First-principles data

| crystal | symmetry | theory | valence-band separation Ev1 − Ev2 [eV] |
|---|---|---|---|
| K3AgHf3S8 | R-3m, #166 | DFT-r2SCAN | 0.83 |
| RbLiInF5 | C2/c, #15 | DFT-r2SCAN | 0.00 |
| Fr2PdI2Cl4 | I4/mmm, #139 | r²SCAN+rVV10 | 0.00 |
| C2H10MgN8O4 | P21/c, #14 | r²SCAN+rVV10 | 0.00 |
| K2AcSbTe4 | P2/m, #10 | r²SCAN+rVV10 | 0.35 |
| boric oxide | C2/m, #12 | r²SCAN+rVV10 | 0.02 |
| PrY3S6 | P21/m, #11 | DFT-r2SCAN | 0.34 |
| Cu3NbTe3S | R3m | r²SCAN+rVV10 | 0.17 |